Calculated properties

CsPrS$_2$ (R-3m, #166), (11-20) surface plane, slab thickness = 8.4 Å | PBEsol+SOC (remark: doubtful: differences from other cells or methods may come from unequal k-meshes, smearings or other settings) | largest orbital moment on one atom, in size: 1.638 μB
SrMg5Bi4 (P-3m1), neutral Mg-on-Sr antisite, 40-atom cell, from the pure elements | r2SCAN+D3(BJ) (remark: doubtful: it includes the strain energy of another functional's geometry) | formation energy: 2.6 eV